We ran r²SCAN on a neutral W vacancy in W2N (P63/mmc) (W-rich) and found that its energy of formation with atoms fixed at their unrelaxed positions is 2.62 eV and its net magnetic moment change Δμ is 0.0 μB.